First-principles data

| crystal | symmetry | method | remark | result | experiment |
|---|---|---|---|---|---|
| manganese metasilicate clinopyroxene | - | Boltzmann equation in r2SCAN+U | - | relative contribution of phonon coherences to the lattice thermal conductivity at 300 K (BTE, r2SCAN+U) 17.86 %; mean phonon Γ/ω at 300 K (r2SCAN+U BTE) 2.40 % | - |
| orthorhombic Ca3Sb2O | Cmcm | r2SCAN+rVV10 | - | minimum plasma energy over polarizations 0.15 eV; ωp,mid/ωp,max (principal values) 0.72; solar-weighted absorptance of a planar surface 47 %; visible light transmittance of a film 10 nm thick 87 %; localized surface plasmon resonance quality factor −ε1/ε2 at 633 nm 0.00; reflectance R at λ = 633 nm 41 % | - |
| monoclinic InAl3N4 | Cm | Boltzmann equation in r2SCAN | - | relative coherence contribution to the lattice thermal conductivity at 300 K (BTE, r2SCAN) 0.10 %; ratio of maximum to minimum directional lattice thermal conductivity at 300 K from the Boltzmann transport equation with the r2SCAN functional 1.58; lattice thermal conductivity along the least conductive direction at 300 K (BTE, r2SCAN) 69.19 W/m-K; average phonon linewidth-to-frequency ratio at 300 K from the Boltzmann transport equation with r2SCAN 0.30 %; orientationally averaged κ_lat at 300 K from r2SCAN 85.3 W/m-K | - |
| tetragonal CuAlGeSe4 | I-4 | r2SCAN+rVV10 | - | calculated Kane energy at the minimum direct band gap 4.30 eV | - |
| hexagonal Sc3AlN2 | P6_3/mmc | r²SCAN | - | r2SCAN pairing gap variation over the Fermi surface, with spin-orbit correction if any 233 %; defect-free London length λL calculated with r2SCAN, including the spin-orbit correction if any 61 nm; clean-limit coherence length (r2SCAN, with any SOC correction) 433 nm; λep⟨(ħω)²⟩ in r²SCAN, including any correction for spin–orbit coupling 396 meV²; ω_log 19.1 meV | - |
| tetragonal perovskite sodium tantalum oxide | - | DD-RSH-CAM with spin-orbit coupling | - | calculated energy gap 4.79 eV | NaTaO3 (orthorhombic perovskite, Pnma): band gap 4.0 eV |
| cubic Ho3Ni6In2 | Im-3m | r²SCAN | - | electrical resistivity at 300 K 89.0 μΩ·cm | - |
| orthorhombic DyCuSn2 | Cmcm | r²SCAN | 4f moments left out | magnetization M 0.00 Bohr magnetons per atom | - |